orthorhombic MoNbTa6 (Cmmm, orthorhombic), tungsten substituting for molybdenum (W_Mo), substitution level 1/4; DFT (PBEsol); density of states within about 0.4 eV of the Fermi level 1.221 states/eV per atom
TaMnCo2 (Fm-3m); PBEsol+DMFT; largest lasting moment of a d shell in the paramagnet 3.535 μB; largest instantaneous moment of a d shell 3.697 μB
rhombohedral PtRh (10-11) surface (R-3m, rhombohedral), 9.4 Å thick film; WC; work function 5.30 eV
hexagonal Ag2Au3In3 (P63/mcm, hexagonal); HSE06 hybrid DFT (remark: doubtful: it includes the strain energy of another functional's geometry); energy of formation -0.17 eV per atom
tetragonal BC3Sc3 (P4/mmm, tetragonal), neutral vacancy on the carbon sublattice (V_C) (next to 6 Sc), relative to the pure elements, supercell of 28 atoms; PET-OMat-S (machine-learned potential); defect formation energy 0.41 eV
tetragonal Al2Sc3Zn (110) surface (P4/mmm, tetragonal), 4.6 Å thick film; r2SCAN meta-GGA (remark: doubtful: the cells may differ in a second way, such as a distortion that only some of them made, so their differences needn't come from the stated change); surface energy 1.36 J/m²
Hf4CuZn3 (P4/mmm), (110) surface, 4.6 Å film; HSE06 hybrid DFT (remark: doubtful); density of states within about 0.2 eV of the Fermi level 0.587 states/eV per atom
tetragonal Al3Cr (I4/mmm, tetragonal); PBEsol+DMFT; largest lasting moment of a d shell in the paramagnet 1.691 μB; largest instantaneous moment of a d shell 2.504 μB
hexagonal ordered W0.8Mo0.2C (P-6m2, hexagonal), titanium substituting for tungsten (Ti_W) (site 1 of 2), substitution level 1/16; BEEF-vdW (remark: doubtful: it includes the strain energy of another functional's geometry); substitution energy 0.13 eV
orthorhombic NbRbS3 (010) surface (Cmc21, orthorhombic), 6.1 Å thick film; DFT (PBEsol); electron affinity 4.46 eV
TaMo3Se4Te4 (Cm), neutral Te-on-Mo antisite (site 3 of 3), 24-atom cell, from the pure elements; r2SCAN meta-GGA (remark: doubtful: it includes the strain energy of another functional's geometry); defect formation energy 3.74 eV
rhombohedral Au2BiIn2Sn (11-20) surface (R3m, rhombohedral), 9.3 Å thick film; HSEsol; calculated band gap 0.00 eV
tetragonal Ca3Mg4Sc (110) surface (P4/mmm, tetragonal), 13.4 Å thick film; HSE06 hybrid DFT; density of states within about 0.2 eV of the Fermi level 0.683 states/eV per atom
orange HgI2 (I41/amd, tetragonal), 2D sheet, layer number N = 1; DFT-LDA; ionization potential 6.52 eV
orthorhombic AsB4PSb2 (Pmm2, orthorhombic), selenium substituting for arsenic (Se_As), substitution level 1/8; HSE06 hybrid DFT; calculated widest gap near the Fermi level 0.726 eV; calculated gap between filled and empty levels 0.000 eV
WInO4 (P21/c), (010) surface, 7.2 Å film; v2-sregTM; density of states within about 0.2 eV of the Fermi level 0.384 states/eV per atom